Simulation summary

When a disordered solid solution of Al0.75B0.25N in P63mc, #186 is calculated with DFT-HSE06, the calculated electronic band gap is 4.90 eV.
We ran DFT-HSE06 on the zinc orthoborate (110) surface in P-1, #2 (ZnO termination above Zn2O3, from the bulk band edges) and found that its conduction band minimum below the vacuum level is 3.16 eV.
We ran r2SCAN with HSE06 band edges on O vacancy in Ba2DySbO6 in Fm-3m (in the growth that favours it most) (remark: further charges may be stable) and found that its formation energy with the Fermi level at midgap is 1.52 eV.
When Li replacing Sr in K2NiF4-type strontium orthostannate in I4/mmm, #139 (under the most favorable growth conditions for the defect) is calculated with r2SCAN with HSE06 band edges, the defect formation energy ΔHD,q (q = +1, EF = EV) is 1.75 eV, the defect formation energy ΔHD,q (q = 0, EF = EV) is 2.16 eV and the defect formation energy ΔHD,q (q = -1, EF = EV) is 3.33 eV.
When P vacancy in α-ZnP2 in P43212 (site 8b at 0.01 0.02 0.37) is calculated with DD-RSH-CAM, the trap level Et − Ev (+/0) is 1.12 eV, the trap depth Ec − Et (+/0) is 1.03 eV, the trap level Et − Ev (0/-) is 1.20 eV and the trap depth Ec − Et (0/-) is 0.96 eV.
When Sb2SiTe4 in R-3m, #166 is calculated with DFT-HSE06, the calculated Eg (monolayer) is 0.84 eV.
When the (001) surface of Ca3Fe4V6O24 in P-1 (ending in FeO2 over V, from the bulk band edges) is calculated with DFT-HSE06, the ionization potential (IP) is 8.35 eV.
When the (0001) surface of Ti3Al4C6 in R-3m (ending in Al over C) is calculated with DFT-r2SCAN, the mean in-plane tensile surface stress is 2.3 N/m.